| Formula | Space group | Case | Theory | Remark | Specific surface energy [J/m^2] | measured |
|---|---|---|---|---|---|---|
| MnP-type nickel monosilicide(001) surface | Pnma | film 14.0 angstroms in thickness | WC | doubtful: it includes the strain energy of another functional's geometry | 2.23 | - |
| CdSnPAs | R3m | (11-20) surface, 4.2 Å film | PET-OMAD-S (machine-learned potential) | - | 0.40 | - |
| zincblende zinc selenide(110) surface | - | film 11.9 angstroms in thickness | DFT-PBEsol | - | 0.41 | surface energy 0.6 J/m² ((110) face, fracture energy, fracture experiments) |
| Ga$_{2}$CO(11$\bar{2}$0) surface | R3m | film 9.9 angstroms in thickness | MACE-MPA-0 (machine-learned potential) | - | 0.79 | - |
| niobium phosphide(110) surface | I4$_{1}$md | film 4.7 angstroms in thickness | rev-vdW-DF2 | doubtful: it includes the strain energy of another functional's geometry | 2.26 | - |
| PdTeSe(11$\bar{2}$0) surface | P3m1 | film 9.9 angstroms in thickness | DFT-PBE | - | 0.53 | - |
| rock-salt SrS | Fm-3m | (110) surface, 12.9 Å film | PET-OMAD-S+D3(BJ) (machine-learned potential) | - | 1.18 | - |
| L12 PdCu$_{3}$(111) surface | Pm$\bar{3}$m | film 4.3 angstroms in thickness | PW91 | doubtful: it includes the strain energy of another functional's geometry | 1.35 | - |
| zirconium tantalum carbide (ZrTa$_{2}$C$_{3}$) | P$\bar{3}$m1 | (10$\bar{1}$0) facet, film 11.0 angstroms in thickness | DFT-PBE | doubtful: it includes the strain energy of another functional's geometry | 3.59 | - |
| cobalt vanadium phosphide (CoVP$_{2}$) | P6$_{3}$/mmc | (11$\bar{2}$0) facet, film 6.6 angstroms in thickness | DFT-PBE | - | 1.91 | - |
| wurtzite cadmium telluride(11$\bar{2}$0) surface | - | film 11.5 angstroms in thickness | MACE-MPA-0 (machine-learned potential) | - | 0.15 | - |
| CoAl7 | P2/m | (110) surface, 4.8 Å film | DFT (LDA) | doubtful: it includes the strain energy of another functional's geometry | 0.86 | - |